Computed values

Task: estimate the TASK result for a near-interface Ga dangling bond (three N neighbours) with an extra F, Si3N4 on GaN(1-100) (d_int = 0.6 Å (in GaN, from interface #1)) (remark: one site in one model; one charge is only metastable; a lower structure may be missing; the passivant also bonds to other atoms; involves a charge at which the stack's own anions bond to each other; the carrier is trapped on other atoms nearby; the same calculation in HSE06 missed its lab check).
Answer: (+2/+1) charge transition level above the VBM of GaN -0.20 eV

Q: What does RPBE on rescaled r²SCAN geometries give for the Ti-N pair (Ti on Co's site and interstitial N) in Co in Fm-3m (108-site supercell, 3.08 Å apart, sharing 3 host neighbours, N beside 6 Co) (remark: not checked against measurements)?
A: The E_b (positive if bound) is 0.090 eV.

Task: estimate the r²SCAN molecular dynamics result for the recoil ejection of HfBr from the surface of HfO2(-111) (monoclinic), bare slab with 0.8 HBr per nm² added (outward-normal kick to the whole HfBr group incl. shared ligands, 6 Hf-O and 2 Br-Hf bonds to the surface, Hf 2.03 Å below the highest atom, 1.31 nm² cell, 0 K, one trajectory, 22.89 eV recoil, departing fragment = kicked atoms plus ligands that stayed on them, minus any that broke away).
Answer: perpendicular kinetic energy of the ejecting fragment, t = 116.8 fs 5.77 eV, perpendicular kinetic energy of the ejecting fragment, t = 142.3 fs 5.21 eV, perpendicular kinetic energy of the ejecting fragment, t = 169.3 fs 3.70 eV, perpendicular kinetic energy of the ejecting fragment, t = 200.8 fs 3.16 eV, perpendicular kinetic energy of the ejecting fragment, t = 233.8 fs 2.67 eV and perpendicular kinetic energy of the ejecting fragment, t = 269.8 fs 2.12 eV

Q: What does RPBE-D3//r²SCAN+rVV10 give for Si2H6 on the unpassivated (111) face of bixbyite-phase In2O3 (coverage 0.56 per nm², reacted: split into 2 × SiH3 (on O), 1 Si-Si bond opened) (remark: not checked against measurements; electrons probably enter the slab's conduction band, so it's sensitive to the cell and method; other products may be lower)?
A: The adsorption energy with surface reaction, referenced to the gas-phase molecule (exothermic negative) is -3.34 eV.

Q: What does r²SCAN give for Si at the Σ9 (221)[1-10] symmetric tilt grain boundary in bcc W (1.11 solute atoms per nm²) (remark: this method missed its lab check)?
A: The strongest-binding-site segregation energy, relative to the most stable site in bulk W (negative if bound) is -2.10 eV.

Q: What does HSE06 give for V_O defect in the interface region of a-ZrO2 on a-SiO2 (3-coordinated site (all Zr) in amorphous ZrO2, 1.3 Å away from interface 2) (remark: one site in one model; one charge is only metastable; the glass itself may hold the carrier; the defect moves or rebonds away from this site; a nearby site is lower; a lower state of another sort isn't counted; a lower structure may be missing; this method missed its lab check)?
A: The E(+2/+1) − E_V, with E_V of amorphous ZrO2 is 5.40 eV, the thermodynamic transition level (+2/+1), energy below the conduction band minimum of amorphous ZrO2 is -0.33 eV, the E(+2/+1) − E_V, with E_V of amorphous SiO2 is 5.88 eV and the thermodynamic transition level (+2/+1), energy below the conduction band minimum of amorphous SiO2 is 1.60 eV.

Task: estimate the binary-encounter-Bethe (BEB) theory on G0W0 levels//ωB97X-D3(BJ) result for gaseous SiH3(NsBu2) (name: (di-sec-butylamino)silane (DSBAS)) (remark: not checked against measurements).
Answer: electron-impact ionization rate constant (Maxwellian EEDF, T_e = 2 eV) 6.6e-16 m³/s, electron-impact ionization rate constant (Maxwellian EEDF, T_e = 3 eV) 5.5e-15 m³/s, electron-impact ionization rate constant (Maxwellian EEDF, T_e = 5 eV) 3.8e-14 m³/s and electron-impact ionization rate constant (Maxwellian EEDF, T_e = 10 eV) 2.1e-13 m³/s

Task: estimate the result of a mean-field microkinetic model on optB88-vdW//rev-vdW-DF2 (worse than guessing on published processes) for thermal ALD of TiN on N/Ti-terminated TiN(100) from Ti(CH3)Cl3, then N2H4 (doses: 10 Pa for 2 s then 100 Pa for 10 s, with 5 s purges) (remark: this model missed its lab check; the model lacks some of a nitride's states, so a lack of growth may be false; growth from the precursor alone may be false; the model has no sink for the precursor's carbon, so any that stays limits growth).
Answer: T_low of the atomic layer deposition window, scanned from 50 to 400 °C 375 °C

Q: What does ωB97X-D3(BJ) give for gaseous Ti(NHMe)(NMe2)3⁻ (doublet, anion of: tris(dimethylamido)(methylamido)titanium)?
A: The titanium–nitrogen distance (centre to ligand) is 1.998 angstrom, the smallest N–Ti–N bond angle is 107 ° and the ∠(N–Ti–N)_max is 114 °.

Q: What does r²SCAN on HSE06 geometries give for Ga on As's site next to S on As's site in zinc-blende GaAs in F-43m (charge +1, spin 1, about Cs symmetry, nucleus: As with 4 Ga at 2.45 to 2.47 Å, 4.02 Å from the atom with the most spin, mean of 2 alike) (remark: the ground state is unsure)?
A: The eQV_zz/h at the ⁷⁵As nucleus is 15.7 MHz and the site spin magnetisation (Voronoi-cell integration) is 0.065 electrons.

Task: estimate the r²SCAN-D4//ωB97X-D3(BJ) result for gas-phase ligand exchange between SiH(CH3)3 and SiCl(CH3)3 to form SiHCl(CH3)2 and Si(CH3)4 (remark: not checked against measurements).
Answer: TS enthalpy at 298 K relative to separated reactants (singlet pathway, step 2 of 2) 209.5 kJ/mol

Task: estimate the harmonic transition-state theory on r²SCAN+rVV10//rev-vdW-DF2 result for Si2H6(a) → SiH3SiH2(a) + H(a) on Si-terminated Mo3Si(110) predosed to a coverage of 5.9 I atoms/nm² (periodic surface cell of 1.35 square nanometres) (remark: the same calculation in rev-vdW-DF2 missed its lab check on clean surfaces' barriers; it may split as it lands; getting through the layer probably has a higher barrier).
Answer: lg(k_fwd/s⁻¹) at 200 °C 7.2, lg(k_fwd/s⁻¹) at 300 °C 7.8 and lg(k_fwd/s⁻¹) at 400 °C 8.2

Task: estimate the HSE06 on r²SCAN geometries result for a Ga atom (bonded to 4 O at 1.81 to 1.88 Å) in a-InGaO (In:Ga = 1:5) (no defects, quench #7) (remark: such values missed their lab check; a learned potential made the glass; the sign means little, as η is near 1).
Answer: NQCC C_Q for Ga-71 -17.4 MHz

Q: What does r²SCAN give for an O vacancy with added H and F near the interface of monoclinic HfO2(001) on amorphous SiO2 (distance to interface 1 = 0.2 Å, in m-HfO2) (remark: one site in one model; the same calculation in HSE06 missed its lab check)?
A: The CTL (0/-2) relative to the m-HfO2 VBM is 4.52 eV.

Task: estimate the HSE06 result for GeO2/Ge(001) interface with a nearby oxygen vacancy (1.9 Å into the amorphous GeO2 from interface 1, total charge 0, reaction: Ge-Ge + H2O → Ge-OH + H-Ge) (remark: one path at one site in one model; may include a change elsewhere in the stack; more than one step, with one saddle converged; not checked against measurements).
Answer: E_a (forward) 1.74 eV

Q: What does r²SCAN+rVV10 give for V_O near the interface of amorphous Al2O3 deposited on monolayer MoS2 (3-coordinated site (all Al) in amorphous Al2O3, 1.5 Å away from interface 1) (remark: one site in one model; one charge is only metastable; includes a wider rearrangement of the stack; not converged with the cell's size; a lower structure may be missing; the same calculation in HSE06 missed its lab check)?
A: The Fermi level at the +2/0 charge-state crossover, relative to the monolayer MoS2 VBM is 2.55 eV.

Task: estimate the r²SCAN+rVV10 result for polar orthorhombic (Pca21) ZrO2 with Si on 3.12% of the cation sites and Ce on 3.12% of the cation sites (stress-free, one quasi-random Zr30SiCeO64 cell, single domain, axis 1 the long one and 3 along the polarization as counted from fluorite) (remark: not checked against measurements).
Answer: e33 -1.88 C/m², e31 -1.92 C/m², e32 -2.05 C/m², e15 -0.24 C/m² and e24 1.68 C/m²

Task: estimate the rev-vdW-DF2 result for the band of the O-H stretch of weakly hydrogen-bonded OH bonded to Si (the lower in wavenumber of 2 such; one mode per cell) at the reacting site before the step O-H* + Hf(MeCp)2Me(OMe) → O-Hf(MeCp)2(OMe)* + CH4 on α-cristobalite SiO2(101) with 4.9 single silanols per nm² (1.6 nm² cell) (remark: such values missed their lab check in r2SCAN+rVV10).
Answer: harmonic wavenumber 3540 cm⁻¹

Q: What does r²SCAN give for an In atom (bonded to 6 O; to 7 O without the defect; 2.53 Å from the defect) at an O vacancy (charge 0; the missing O was bonded to 2 In and 2 Ga; nearest metals Ga at 1.5 Å, Ga at 1.7 Å, In at 2.5 Å, In at 2.7 Å and In at 3.6 Å) in amorphous In-Ga oxide (In:Ga = 3:1) (remark: not checked against measurements; a learned potential made the glass; with the core hole its sign may differ)?
A: The initial-state In 1s core-level shift (CLS) from the mean In binding energy in the defect-free film is -0.29 eV and the change in the atom's initial-state In 1s binding energy on introducing the defect is 0.03 eV.

Task: estimate the HSE06 ΔSCF result for an added C atom (bonded to 1 H at 1.11 Å and 3 Si at 1.95 to 1.96 Å; 4.0 Å into the Si from the interface) at C on Si's site with added H (charge 0; spin moment 1 μB; 3.7 Å into the Si from the interface) in a stack of SiO2 on Si(001) (remark: atoms' shifts narrowly missed their lab check; one small model of the interface; the mean of any spin-split line).
Answer: C 1s peak position in binding energy (zero at the Si VBM, one-point experimental calibration) 283.35 eV

Q: What does RPBE at r²SCAN's lattice give for Ga on Sn's site next to N on O's site in rutile SnO2 in P42/mnm (charge +4, C1 symmetry, local vibrational mode: the highest of 4 found about its light atoms) (remark: its lab check passed, but had no case like this)?
A: The harmonic wavenumber is 1226 cm⁻¹.

Q: What does r²SCAN on r²SCAN+rVV10 geometries give for a C atom (bonded to 3 H and C; C-C 1.53 Å) of intact adsorbed ZnEt2 on clean β-Si3N4(10-10) surface (θ = 0.76 nm⁻²) (remark: at best metastable, as a reacted form is lower)?
A: The Q_Bader of C (ground state) is 0.03 e, the Bader charge on C in the core-hole state, including the charge of the hole is -1.08 e and the gain in QTAIM electron population of the adsorbate due to the core hole (exaggerates the charge transfer) is 0.15.

Task: estimate the r²SCAN ΔSCF result for a cadmium atom occupying a gallium lattice site neighboring a germanium atom occupying a gallium lattice site in wurtzite gallium nitride (charge 0, atom: N with 1 Ge at 1.83 Å, 2 Ga at 1.93 to 1.94 Å and 1 Cd at 2.22 Å, 1.8 Å from the defect) (remark: such values missed their lab check).
Answer: ΔE_B(N 1s) relative to the perfect crystal -0.01 eV, initial-state contribution to the N 1s core-level shift relative to the perfect crystal 0.01 eV and final-state contribution to the N 1s core-level shift relative to the perfect crystal -0.02 eV

Task: estimate the binary-encounter-Bethe (BEB) theory on G0W0 levels//ωB97X-D3(BJ) result for gaseous ScCp2 (name: bis(cyclopentadienyl)scandium) (remark: not checked against measurements).
Answer: peak total electron-impact ionisation cross-section 29.4 Å² and electron energy at which the ionization cross section peaks 70 eV